At the rev-vdW-DF2 level, atomic O adlayer on Rh(100) (1.16 nm² cell) (remark: the surface itself rearranges; may be far too high, as forms that rebuild the surface were set aside) shows a mean formation energy per adsorbate at 13.8 per nm², against O2(g) of -1.53 eV, a mean formation energy per adsorbate at 16.3 per nm², against O2(g) of -1.37 eV and a mean formation energy per adsorbate at 17.2 per nm², against O2(g) of -1.25 eV.
According to RPBE//rev-vdW-DF2, CHC/Ir(100) (1.19 nm² cell) has a mean formation energy per adsorbate at 0.8 per nm², against CH4(g) and H2(g) of 2.34 eV, a mean formation energy per adsorbate at 3.4 per nm², against CH4(g) and H2(g) of 2.37 eV, a mean formation energy per adsorbate at 5.0 per nm², against CH4(g) and H2(g) of 2.51 eV, a mean formation energy per adsorbate at 6.7 per nm², against CH4(g) and H2(g) of 2.70 eV, a mean formation energy per adsorbate at 7.6 per nm², against CH4(g) and H2(g) of 3.00 eV and a mean formation energy per adsorbate at 8.4 per nm², against CH4(g) and H2(g) of 3.30 eV.
At the RPBE//rev-vdW-DF2 level, a NH2 overlayer on the Al/Cu-terminated η2-CuAl(001) surface, indexed with b < c < a (1.23 nm² cell) (remark: not checked against measurements) shows a mean formation energy per adsorbate at 0.8 per nm², against NH3(g) and H2(g) of -0.86 eV.
At the optB88-vdW//rev-vdW-DF2 level, a CH adlayer on Al-terminated tetragonal D0₂₃ ZrAl3(110) (1.47 nm² cell) (remark: not checked against measurements) shows a mean formation energy per adsorbate at 0.7 per nm², against CH4(g) and H2(g) of 0.99 eV, a mean formation energy per adsorbate at 4.1 per nm², against CH4(g) and H2(g) of 1.24 eV, a mean formation energy per adsorbate at 6.1 per nm², against CH4(g) and H2(g) of 1.30 eV and a mean formation energy per adsorbate at 8.2 per nm², against CH4(g) and H2(g) of 1.36 eV.
At the r²SCAN+rVV10//rev-vdW-DF2 level, an adlayer of CN on Al-terminated NiAl(100) (1.0 nm² cell) (remark: not checked against measurements; the surface itself rearranges; at best metastable in rev-vdW-DF2) shows a coverage-dependent average formation energy per adsorbate, θ = 10.0 nm⁻², relative to CH4, NH3 and H2 in the gas phase of 2.61 eV and a coverage-dependent average formation energy per adsorbate, θ = 12.1 nm⁻², relative to CH4, NH3 and H2 in the gas phase of 2.96 eV.
At the optB88-vdW//rev-vdW-DF2 level, an adlayer of CuCp on Al/Cu-terminated θ-CuAl2(101) (1.41 nm² cell) (remark: not checked against measurements) shows an E_f per adsorbate at 0.7 nm⁻² (average, referenced to Cu(s), CH4(g) and H2(g)) of 5.10 eV, an E_f per adsorbate at 1.4 nm⁻² (average, referenced to Cu(s), CH4(g) and H2(g)) of 5.14 eV, an E_f per adsorbate at 3.6 nm⁻² (average, referenced to Cu(s), CH4(g) and H2(g)) of 5.43 eV and an E_f per adsorbate at 4.3 nm⁻² (average, referenced to Cu(s), CH4(g) and H2(g)) of 5.56 eV.
According to RPBE//rev-vdW-DF2, a cyclopentadienyl adlayer on Al-terminated Ni2Al3(10-11) (1.93 nm² cell) (remark: not checked against measurements) has a mean formation energy per adsorbate at 0.5 per nm², against CH4(g) and H2(g) of 5.77 eV, a mean formation energy per adsorbate at 1.0 per nm², against CH4(g) and H2(g) of 5.85 eV, a mean formation energy per adsorbate at 1.6 per nm², against CH4(g) and H2(g) of 5.93 eV, a mean formation energy per adsorbate at 2.1 per nm², against CH4(g) and H2(g) of 5.93 eV, a mean formation energy per adsorbate at 2.6 per nm², against CH4(g) and H2(g) of 6.17 eV and a mean formation energy per adsorbate at 3.1 per nm², against CH4(g) and H2(g) of 6.28 eV.